First-principles data

Compound  Case  Functional  Remark  Total ionization cross section at an incident electron energy of 100 eV [Å²]  Total ionization cross section at an incident electron energy of 200 eV [Å²]  Total ionization cross section at an incident electron energy of 500 eV [Å²]  Total ionization cross section at an incident electron energy of 1000 eV [Å²]
gaseous NiOCl  name: chlorooxonickel  binary-encounter-Bethe (BEB) theory on G0W0 levels//ωB97X-D3(BJ)  not checked against measurements  7.94  6.99  4.59  2.94
gaseous Hf(OMe)3(OSiMe3)  name: trimethoxo(trimethylsiloxo)hafnium  binary-encounter-Bethe (BEB) theory on G0W0 levels//ωB97X-D3(BJ)  not checked against measurements  33.2  26.7  15.9  9.66